DFT results

With r²SCAN+rVV10, we obtain for a single Ni adatom on a pseudomorphic monolayer Ni film on Cu(111) (remark: this method missed its lab check on metal adatoms; the added element's arrangement is assumed) an adatom adsorption energy, E<sub>ads</sub> = E(slab+atom) − E(slab) − E(atom) of -3.703 eV.
With r²SCAN+rVV10, we obtain for an adsorbed Mo monomer on W(110) stretched biaxially by 3% (remark: this method missed its lab check on metal adatoms) an adatom adsorption energy, E<sub>ads</sub> = E(slab+atom) − E(slab) − E(atom) of -5.460 eV.
Calculations on a single Cu adatom on one layer of pseudomorphic Pt on Ru(0001) with r²SCAN+rVV10 (remark: this method missed its lab check on metal adatoms; the added element's arrangement is assumed) yield an adatom adsorption energy, E<sub>ads</sub> = E(slab+atom) − E(slab) − E(atom) of -3.377 eV.